Computed values

| Compound | Space group | Case | Functional | Remark | Result |
|---|---|---|---|---|---|
| nickel incorporated on the aluminum sublattice at the Σ5 (210) symmetric tilt grain boundary about [001] in CsCl-type NiAl | - | 1.36 solute atoms per nm² | r2SCAN | not checked against measurements | segregation energy from the same sort of site in bulk NiAl (negative if bound) (most stable site) -0.33 eV |
| the reaction CH2* → CH* + H* on Cu(111) | - | - | optB88-vdW//rev-vdW-DF2 | the same calculation in rev-vdW-DF2 missed its lab check | activation barrier from the adsorbed reactant 1.00 eV |
| the reaction Mo(OH)Cl4* + H* → MoCl4* + H2O* on Si-terminated Mo3Si(110) | - | - | harmonic transition-state theory on r2SCAN+rVV10//rev-vdW-DF2 | the same calculation in rev-vdW-DF2 missed its lab check on barriers; only an estimate, as no saddle converged; further bonds break past the saddle | log10 of the forward rate constant in s⁻¹ (200 °C, per site at unit coverages) -1.3; log10 of the forward rate constant in s⁻¹ (300 °C, per site at unit coverages) 1.4; log10 of the forward rate constant in s⁻¹ (400 °C, per site at unit coverages) 3.2; log10 of the backward rate constant in s⁻¹ (300 °C, per site at unit coverages) 4.3 |
| clean In2O3(111) surface of the bixbyite phase | - | reaction InCl3(THF)* + THF(g) → InCl3(THF)2* at a top In atom (originally bonded to 5 O), 1.78 nm² cell | HSE06-D3(BJ)//r2SCAN+rVV10 | not checked against measurements; a state may be metastable | reaction energy of the ligand's uptake -0.45 eV |
| solid Cu4(hmds)2(C7H16N3)2 (C7H16N3 has SMILES CCN(CC)C(=[N-])N(C)C) | - | molecular crystal, space group Pc, 2 formula units per primitive cell | PBE0-D4//rev-vdW-DF2 | the same calculation in rev-vdW-DF2 missed its lab check on differences between like compounds | static sublimation energy (no vibrations) 164.8 kJ/mol; sublimation enthalpy at 298 K (estimated as the static energy minus 2RT) 159.8 kJ/mol; D4 dispersion part of the static sublimation energy 202.1 kJ/mol |
| a-InGaZnO4 (6.9 OH/nm²) | - | surface O atom (bonded to H and In; accepting an H bond from O; 0.1 Å above the adsorbate-free surface's top heavy atom) beside intact adsorbed pyridine, coverage 0.86 per nm² | PBEsol ΔSCF on r2SCAN+rVV10 geometries | its lab check passed, but had no case like this; one small patch, and a learned potential made the glass; the surface is metastable, as it has a lower form; a bond of the surface opens | core-level O 1s binding energy (from the vacuum level of the adsorbate-free surface, calibrated to one measured line) 535.91 eV; core-level O 1s binding-energy shift (relative to the substrate's own line) 1.27 eV |
| IrO(acac) adsorbed on Ir(211) | - | acac: acetylacetonate | optB88-vdW//rev-vdW-DF2 | the same calculation in rev-vdW-DF2 missed its lab check | formation energy (against Ir(s), CH4(g), H2O(g) and H2(g)) 3.87 eV |
| beta-Ga2O3 | C2/m | Cl on O's site next to N on O's site, charge 0, on the O site with 3 Ga at 1.84 to 1.94 Å and the O site with 4 Ga at 1.87 to 2.07 Å, atom: Ga with 4 O at 1.94 to 2.06 Å, 1 N at 1.96 Å and 1 Cl at 2.44 Å, 2.0 Å from the defect | HSE06 ΔSCF on r2SCAN geometries | such values missed their lab check, which had only other elements | core-level Ga 2p binding-energy shift (relative to the same site in the perfect crystal) -0.15 eV; core-level Ga 2p binding-energy shift (relative to the mean over Ga's sites in the perfect crystal) -0.19 eV |
| Ge-Ge bond cleavage by HCl in the germanium cluster model GeH2(GeH3)-GeH3 in water | - | 3 further explicit waters, etchant at 1 mol/L, its parts already together, direct path with no adduct | ωB97M-V/SMD//B3LYP-D4 | this method missed its lab check; ωB97M-V's barriers for Ge and SiGe are far above those from measured etch rates | gas-phase electronic part of the Gibbs energy barrier at 25 °C 78.0 kJ/mol; continuum solvation part of the Gibbs energy barrier at 25 °C 29.4 kJ/mol; zero-point part of the Gibbs energy barrier at 25 °C -11.3 kJ/mol; thermal enthalpy part of the Gibbs energy barrier at 25 °C 6.1 kJ/mol; entropic (-TΔS) part of the Gibbs energy barrier at 25 °C 39.4 kJ/mol |
| the reaction hfac* → CHC(CF3)O* + CF3CO* on Ru(0001) | - | hfac: hexafluoroacetylacetonate | rev-vdW-DF2 | - | C-C distance in the transition state (breaking bond) 1.85 Å; magnitude of the transition state's imaginary frequency (rigid slab) 342 cm-1; net Bader charge on the adsorbate in the transition state -1.31 e; zero-point correction to the forward barrier -0.09 eV |
| pair of neutral P and Br atoms in vacuum | - | lowest electronic state found, relative to the separate atoms | scalar-relativistic CCSD(T) | not checked against measurements | interaction energy (1 Å apart) 100.6 eV; interaction energy (1.1 Å apart) 66.97 eV; interaction energy (1.2 Å apart) 43.43 eV; interaction energy (1.3 Å apart) 27.21 eV; interaction energy (1.4 Å apart) 16.27 eV; interaction energy (1.5 Å apart) 9.029 eV |
| dried amorphous SiO2, with strained, exposed Si and 1.4 free OH per nm² | - | reaction MoCl5 → MoCl4* + Cl* at a full inhibitor layer of butanethiol (bound by BuSH → C4H9S* + H*; 0.7 per nm²), 1.45 nm² cell | r2SCAN+rVV10 | one patch of a glass that a learned potential made; the slab has a lower form | Bader charge of the reacting Si atom at the transition state 3.25 e; Bader charge of the reacting O atom at the transition state -1.50 e; Bader charge of the reacting Mo atom at the transition state 2.13 e; Bader charge of the reacting Cl atom at the transition state -0.63 e |